First-principles data

Calculations on NbTbBa$_2$O$_6$ [I4/m] with PBE+D3 (remark: of the electrons alone, at long wavelengths) yield a refractive index of 2.20 and a birefringence of 0.0216.